## Nb$_{3}$Ta$_{3}$As$_{3}$Sb$_{2}$P (space group #5), -2.25% biaxial strain parallel to (001)
DFT-r2SCAN results
volume: 17.8 Å³/atom

## In$_{3}$Rh$_{2}$ (space group #164), -2.4% uniaxial deformation along [0001], cell otherwise fixed
DFT-r2SCAN results
remark: without LO-TO splitting
highest-frequency Γ mode without LO–TO splitting: 224 1/cm

## TiZrGe$_{2}$O$_{8}$ (space group #71)
r2SCAN+D3(BJ)-ATM results
ΔE$_{f}$: -2.63 eV per atom

## GaBNAs (space group #187), -1% biaxial strain parallel to (0001)
evGW@r2SCAN results
calculated energy gap: 0.36 eV

## InAg$_{2}$Sm (space group #139)
PBEsol+SOC results
net spin moment: 0.00 Bohr magnetons per atom

## TiW$_{4}$Ta$_{2}$ (space group #166)
DFT-PBEsol results
density of electronic states g(E) within roughly 0.2 eV on either side of the Fermi level: 0.965 states/eV per atom
G$_{Hill}$: 83.74 GPa
Young's modulus (Voigt–Reuss–Hill average): 226.3 GPa
elastic stiffness constant C$_{11}$: 364.6 GPa
elastic stiffness constant C$_{12}$: 197.5 GPa
elastic stiffness constant C$_{13}$: 194.3 GPa

## BaSO3 (space group P21/m)
PET-OMAD-S (machine-learned potential) results
volume: 16.1 Å³/atom

## In$_{3}$Sb$_{2}$ (space group #164)
OFR2 results
density of electronic states g(E) within roughly 0.2 eV on either side of the Fermi level: 0.359 states/eV per atom

## CuKS (space group #63)
DFT-r2SCAN results
remark: doubtful
directionally averaged hole effective mass (harmonic mean): 0.996 m₀

## HgMg$_{7}$O$_{8}$ (space group #65)
DFT-PBEsol results
directionally averaged hole effective mass (harmonic mean): 1.399 m₀
G$_{Hill}$: 93.24 GPa
Young's modulus (Voigt–Reuss–Hill average): 232.7 GPa
ν$_{VRH}$: 0.248
polycrystalline P-wave velocity: 7.374 km s⁻¹

## Zn4SnS3Se2 (space group Imm2)
DFT-HSE06 results
calculated energy gap: 0.00 eV

## LiK$_{2}$CsCl$_{4}$ (space group #65)
DFT-HSE06 results
highest Γ-point phonon frequency of the simulation cell: 220.3 1/cm

## InCuSiO$_{4}$ (space group #74)
DFT-PBEsol results
ΔE$_{f}$: -1.71 eV per atom

## Ga5N2As3 (space group Imm2), on the lattice of Ga5N2P3
PET-OMAD-S (machine-learned potential) results
lowest optical phonon frequency at Γ (imaginary shown as negative): 44.17 1/cm

## rutile GeO$_{2}$ (space group #136), [001]–[110] shear strain: +3%
DFT-r2SCAN results
strain energy: 4.141 meV per atom
shear component of the stress tensor: 4.754 GPa

## PbB$_{2}$Se$_{2}$S$_{2}$ (space group #5)
SCAN results
remark: doubtful
conduction-band effective mass: 0.88 m₀

## Cu$_{2}$SrO$_{3}$ (space group #65), 15 GPa
PBEsol+DMFT results
largest local d moment surviving at long times in the paramagnet: 0.767 μ_B
instantaneous d-shell moment (maximum over sites): 0.911 μ_B

## NaLiCuPS4 (space group I-4)
DFT-PBEsol results
mean high-frequency relative permittivity: 5.708
orientationally averaged refractive index in the long-wavelength limit: 2.389

## Mo$_{3}$WSSe$_{7}$ (space group #156), 1.5 GPa
r2SCAN+D3(BJ) results
remark: without LO-TO splitting
highest-frequency Γ mode without LO–TO splitting: 442 1/cm

## In3AlS6 (space group Cm)
HSE06+D3(BJ) results
calculated lowest direct band-gap energy E$_{dir}$: 1.815 eV

## KN3 (space group P4/mmm)
DFT-r2SCAN results
conduction-band effective mass: 0.71 m₀

## ZnAu$_{3}$ (space group #187)
optB86b-vdW results
calculated energy gap: 0.00 eV

## NbP2 (space group C2/m), -0.5% biaxial strain in the (001) plane
DFT-r2SCAN results
cell parameter a: 8.829 Å
unit-cell parameter b: 3.278 Å
cell length c: 7.566 Å
density ρ: 5.362 g/cm3
nearest-neighbor distance averaged over all atoms: 2.456 Å
shortest bond length from P to its first coordination sphere: 2.195 Å
measured: unstrained NbP2 (C2/m): density 5.392 g/cm³ (X-ray)

## Al$_{2}$NP (space group #156)
GAM results
ΔE$_{f}$: 0.01 eV per atom

## CCl$_{2}$F$_{2}$ (space group #43), 3 GPa
r2SCAN+D3(BJ)-ATM results
calculated energy gap: 5.93 eV

## CoNaF$_{6}$ (space group #148)
r2SCAN+rVV10 results
maximum site-projected spin moment: 1.397 μ_B

## CsKPb2O3 (space group C2)
DFT-PBEsol results
lowest optical phonon frequency at Γ (imaginary shown as negative): 51.83 1/cm
mean high-frequency relative permittivity: 4.902
orientationally averaged refractive index in the long-wavelength limit: 2.214

## BiSr$_{2}$O$_{2}$ (space group #139)
DFT-r2SCAN results
density of electronic states g(E) within roughly 0.2 eV on either side of the Fermi level: 0.522 states/eV per atom

## SrCuLaSe3 (space group P21/m)
DFT-HSE06 results
calculated lowest direct band-gap energy E$_{dir}$: 1.522 eV

## Ni$_{3}$Ti$_{5}$ (space group #123)
MACE-MPA-0 (machine-learned potential) results
lowest optical phonon frequency at Γ (imaginary shown as negative): 69.16 1/cm

## SnHf$_{2}$Sb$_{3}$ (space group #115), +0.75% biaxial strain parallel to (100)
WC results
density of electronic states g(E) within roughly 0.2 eV on either side of the Fermi level: 0.371 states/eV per atom

## Zr5Cr (space group P4/mmm)
DFT-r2SCAN results
remark: without LO-TO splitting
highest-frequency Γ mode without LO–TO splitting: 190 1/cm